First-principles data

Within r2SCAN, FeMn2B2 [P4/mbm, tetragonal] is found to have an atomic volume of 8.9 Å3/atom.